Calculated properties

- trigonal KAl3SnP4 [No. 156]: r²SCAN+rVV10 bulk modulus B 62 GPa
- cubic La3Cu3Bi2Sb2 [No. 199], temperature: 300, bands: hse06, carriers: holes, doping: 19: AMSET without the carriers' screening of phonons (r²SCAN's bands fitted to HSE06's, with spin-orbit coupling) AMSET-predicted Seebeck coefficient α at n_h = 10¹⁹ cm⁻³ and T = 300 K 259 μV/K, AMSET power factor S²σ at optimal hole doping at 300 K 48.4 μW/(cm K²), AMSET best-axis power factor S²σ at optimal hole doping at 300 K 48.4 μW/(cm K²), best-to-worst-axis S²σ ratio at 300 K from AMSET, at the hole concentration that maximises the best-axis S²σ 1.0, ZT_max (p-type, T = 300 K, κ_ph assumed) 0.70
- tetragonal MnSi3C2N2 [No. 115]: DFT (r2SCAN) average volume per atom 10 Å³ per atom
- ZnInSbTe [Pca21], (010) surface: DFT (r2SCAN) ionization potential 5.1 eV
- InO(NO3) [P-1]: r²SCAN+rVV10 mass per unit volume 4.26 g cm⁻³, ΔE vs. competing phases 24 meV/atom, cohesive energy per atom 4.06 eV atom⁻¹
- orthorhombic AcTiO3 [No. 62]: DFT (r2SCAN) (remark: the magnetic order is undecided) highest magnetic moment on any atom 0.65 μ_B, saturation magnetization 0.18 T, ferromagnetic stabilization energy relative to the lowest competing magnetic order 1 meV per magnetic atom
- LiNiO2 [C2/m], temperature: 300: Boltzmann equation in r²SCAN+U (remark: without scattering by spins) r2SCAN+U direction-averaged lattice thermal conductivity κ_L at 300 K 15.6 W/m·K, r2SCAN+U BTE phonon thermal conductivity κ_ph in the direction of poorest heat conduction at 300 K 5.68 W/m·K, ratio of κ_ph along the most conductive direction to that along the least conductive (300 K, Boltzmann equation, r²SCAN+U) 4.92
- monoclinic Y3BO [No. 12]: DFT-PBEsol bulk modulus B 77 GPa